Simulation summary

Formula & Symmetry & System & Method & Remark & Result \\
\hline
Rb$_{2}$N$_{3}$I(100) surface & P4/mbm, No. 127 & d$_{slab}$ = 9.3 Å & HISS & - & E$_{vac}$ − E$_{VBM}$ 6.31 eV \\
YScGa(100) surface & P4/nmm, No. 129 & d$_{slab}$ = 10.6 Å & GGA-PBEsol & - & work function Φ 3.15 eV \\
Ag2HgGeSe4 & I-42m & (100) surface, 14.7 Å film & r²SCAN & - & average nearest-neighbor distance ⟨d$_{NN}$⟩ 2.455 angstrom; vertical distance between the film's topmost and bottommost nuclei 14.94 angstrom; shortest interatomic distance 2.307 angstrom \\
Ta$_{5}$Nb$_{2}$Ni$_{6}$(10$\bar{1}$1) surface & R$\bar{3}$m, No. 166 & d$_{slab}$ = 12.5 Å & HSE & doubtful: it includes the strain energy of another functional's geometry & specific surface energy 2.86 J m-2 \\